Simulation summary

compound & system & method & remark & result \\
\hline
amorphous Ga-Zn oxide (Ga:Zn = 1:5) & O atom (neighbours Ga at 1.84 Å (which has 3 O), Ga at 1.93 Å (5 O), Zn at 2.10 Å (4 O), Zn at 2.17 Å (4 O); 2.33 Å from the defect) at an O vacancy (charge +1; the missing O was bonded to 1 Ga and 3 Zn; nearest metals Ga at 1.7 Å, Zn at 1.9 Å, Zn at 2.5 Å, Zn at 2.7 Å and Ga at 3.2 Å) & HSE06 on r2SCAN geometries & not checked against measurements; a learned potential made the glass; this form is never the stable one in HSE06 & isotropic ¹⁷O hyperfine coupling -61.2 MHz; principal ¹⁷O hyperfine value (smallest in size) -47.6 MHz; principal ¹⁷O hyperfine value (middle in size) -48.1 MHz; principal ¹⁷O hyperfine value (largest in size) -88.0 MHz \\
atomic O adsorbed on bare bixbyite Y2O3(111) & coverage 0.52 per nm² & rev-vdW-DF2//r2SCAN+rVV10 & not checked against measurements & adsorption energy (negative if bound) -3.25 eV; adsorption energy (against half a free O2 molecule) -0.17 eV \\
SiMe3(OEt) adsorbed on Si(100)-(2×1), with one OH and one H on each dimer, and every OH on the same side of the row & coverage 0.85 per nm², intact & r2SCAN+rVV10 & not checked against measurements & adsorption energy (negative if bound) -0.74 eV \\
5-fold site of α-AlF3(01-12) & reaction Al(hfac)2* + F* + Hhfac(g) → Al(hfac)3* + HF(g) at a top Al atom (originally bonded to 5 F), 1.92 nm² cell & ωB97M-V//r2SCAN+rVV10 & not checked against measurements; a state may be metastable & reaction energy of the ligand's uptake 0.97 eV \\
amorphous InGaZnO4 & Zn atom (neighbours O at 2.03, 2.04, 2.07 and 2.22 Å; H at 1.71 Å; nearest metal Zn at 3.08 Å; 1.71 Å from the defect) at interstitial H (charge -1; as H on metal; nearest metals Zn at 1.7 Å, In at 1.9 Å, Zn at 2.6 Å, Zn at 3.4 Å and Ga at 3.4 Å) & r2SCAN ΔSCF & not checked against measurements; a learned potential made the glass; usually not the lowest form at this charge; without the cell's charged background, about 0.2 eV higher per unit of positive charge & core-level Zn 2p binding-energy shift (relative to its element's mean in the defect-free film) 0.03 eV \\
gaseous SiFBr2I & name: dibromofluoroiodosilane & ωB97M-V//ωB97X-D3(BJ) & - & change in the cation's energy on relaxing from the neutral's geometry -0.36 eV \\
gallium(III) arsenide (GaAs) & substitutional Bi on the As site & r2SCAN with HSE06 band edges & - & only stable charge 0.00 e \\
P63mc 4H-SiC with 0.781% substitution of C by N (3.8×10²⁰ cm⁻³) & periodic array of neutral dopants, site beside 4 Si (hexagonal), at the undoped r2SCAN lattice, site symmetry 3m, no spin-orbit coupling & DFT (r2SCAN) & not checked against measurements; another form is close in energy, and other methods may prefer it & Fermi level above the conduction band edge (undoped host with as many electrons in jellium) 0.212 eV \\
aluminum (110) surface, bare before adsorption, with 2.2 × 10¹⁴ O atoms/cm² adsorbed & 0.90 nm² cell & r2SCAN+rVV10 & from a provisional projection & mean ICOHP of the intact back bonds to Al before the modification (surface Al bonded to 1 O of the added atoms) -2.21 eV; mean ICOHP of the intact back bonds to Al after the modification (surface Al bonded to 1 O of the added atoms) -1.90 eV \\
clean Ru(0001) & (cyclopentadienyl)trimethoxohafnium adsorbed, 1.01 nm² cell, gas at 10 Pa & transition-state theory on rev-vdW-DF2//r2SCAN+rVV10 & this method missed its lab check on desorption & log10 of the equilibrium fractional coverage by the intact molecule, ignoring reactions (250 °C) 0.0 \\
gaseous imidazole & C atom (bonded to H, C and N; the higher in binding energy of 2 such), isolated molecule & r2SCAN ΔSCF on r2SCAN+rVV10 geometries & - & core-level C 1s binding energy (from the vacuum level, calibrated to one measured line) 291.27 eV; core-level C 1s binding-energy shift (relative to C bonded to 4 H in gaseous CH4) 0.43 eV; initial-state part of the C 1s shift (relative to C bonded to 4 H in gaseous CH4) 1.44 eV; final-state (screening) part of the C 1s shift (relative to C bonded to 4 H in gaseous CH4) -1.01 eV \\
β-Si3N4(0001) with 6.0 × 10¹⁴ OH/cm² and 6.0 × 10¹⁴ NH/cm² & etch step (*N)2(*NH)SiF + HCl(g) → (*N)2SiClF···*NH2 (HCl adding across the Si-N back bond (to *NH)), 1.50 nm² cell & r2SCAN+rVV10 & the surface is metastable, as it has a lower form & change in the cell's outward dipole (with the products adsorbed, from the surface before the step) -0.08 e Å \\